Computed values

formula, space group, case, theory, remark, defect formation energy E^f for a mid-gap Fermi level [eV]
C₃H₁₂NNaO₈P₂, "P1̄, No. 2", "S substituting for O (S_O), site 2i at 0.36 0.3 0.97, in equilibrium with the phases into which the crystal would decompose", r2SCAN+rVV10 with HSE06 band edges, further charges may be stable, 0.41
tetragonal LaVO₄, "I4₁/amd, No. 141", "Mo substituting for vanadium (Mo_V), in the growth that favours it most", r2SCAN with HSE06 band edges, further charges may be stable, -1.18